Simulation summary

With r²SCAN, we obtain for a (0001)-oriented surface of Sc<sub>16</sub>O<sub>15</sub> (scandium oxide) [R-3m, #166] (outermost layer half a layer of O, subsurface 4 Sc) a mean in-plane tensile surface stress of -0.4 N/m. Calculations on a (10-10)-oriented surface of DyCuSi (dysprosium copper silicide) [P6<sub>3</sub>/mmc, #194] (outermost layer half a layer of Dy, subsurface CuSi) with r²SCAN yield a mean in-plane tensile surface stress of -0.1 N/m. Calculations on a (010)-oriented surface of LaBa<sub>2</sub>GeSe<sub>5</sub> [Cmc2<sub>1</sub>, #36] (outermost layer Se, subsurface Se) with r²SCAN+rVV10 yield a mean in-plane tensile surface stress of -0.2 N/m. With r²SCAN, we obtain for a (100)-oriented surface of bismuth tungsten oxide [Aea2, #41] (outermost layer half a layer of O, subsurface O) a mean in-plane tensile surface stress of 0.5 N/m. With r²SCAN, we obtain for the (10-10) surface of CePdAs [P63/mmc] (ending in half a plane of Ce over PdAs) a mean in-plane tensile surface stress of -0.9 N/m. With r²SCAN, we obtain for the (10-10) surface of TiO [P-62m] (ending in O over Ti) a mean in-plane tensile surface stress of -1.5 N/m. Calculations on a (100)-oriented surface of Sn<sub>3</sub>Ge (tin germanide) [P-4m2, #115] (outermost layer half a layer of SnGe, subsurface 2 Sn) with r²SCAN yield a mean in-plane tensile surface stress of 0.4 N/m. With r²SCAN, we obtain for a (111)-oriented surface of intermetallic NaAg<sub>2</sub> [Fd-3m, #227] (outermost layer half a layer of Ag, subsurface Na) a mean in-plane tensile surface stress of 0.7 N/m. With r²SCAN, we obtain for a (110)-oriented surface of Dy<sub>2</sub>MgGe<sub>2</sub> (dysprosium magnesium germanide) [P4/mbm, #127] (outermost layer half a layer of Mg, subsurface Dy) a mean in-plane tensile surface stress of 0.9 N/m. With r²SCAN, we obtain for a (20-1)-oriented surface of monoclinic Cr<sub>3</sub>Se<sub>4</sub> [C2/m, #12] (outermost layer Se, subsurface Cr) a mean in-plane tensile surface stress of 1.0 N/m. Calculations on a (101)-oriented surface of Zr<sub>2</sub>Sb (zirconium antimonide) [I4/mmm, #139] (outermost layer half a layer of Zr, subsurface Zr and Sb) with r²SCAN yield a mean in-plane tensile surface stress of 0.6 N/m. Calculations on a (010)-oriented surface of HfTi<sub>3</sub>O<sub>8</sub> (hafnium titanium oxide) [P-1, #2] (outermost layer O, subsurface O, O, O and Hf) with r²SCAN yield a mean in-plane tensile surface stress of 1.8 N/m. Calculations on a (100)-oriented surface of intermetallic Ru<sub>3</sub>Sn<sub>7</sub> [Im-3m, #229] (outermost layer half a layer of Sn, subsurface RuSn<sub>4</sub>) with r²SCAN yield a mean in-plane tensile surface stress of -0.9 N/m. Calculations on the (110) surface of HgZn3Te4 [Pmn21] (ending in ZnTe over Te) with r²SCAN+rVV10 yield a mean in-plane tensile surface stress of 0.3 N/m. With r²SCAN, we obtain for the (010) surface of Y3Ru [Pnma] (ending in Y over YRu) a mean in-plane tensile surface stress of 1.3 N/m. Calculations on SmAu2In (111) [Fm-3m] (top layer half a layer of In, then Au) with r²SCAN yield a mean in-plane tensile surface stress of 0.6 N/m.